Simulation summary

Formula; Space group; Functional; Near-Fermi-level density of states (DOS, window half-width ≈ 0.2 eV) [states/eV per atom]; ⟨v_F⟩ [10⁵ m/s]; Spin polarization near E_F [%]; max. atomic spin moment m_s [μ_B]; experimental value
CoFe; P21/m; PBE; 0.856; 3.333; -65.00; 2.662; Fe0.5Co0.5 (alloy): ordered moment = 2.9 μB (for Fe, neutron diffraction)